DFT results

formula & space group & functional & V/N [Å^3/atom] \\
\hline
Na2Li2CaP2 & R-3m, #166 & DFT-r2SCAN & 19.5 \\
SiGeO4 & Pnc2 & optB86b-vdW & 8.6 \\